At the DFT (PBE) level, GaScPN (I-4m2) (remark: doubtful: the cell and its end members may not have kept one structure) shows an energy of mixing from GaScN2 and GaScP2 in the P4/mmm structure of 189.5 meV/atom.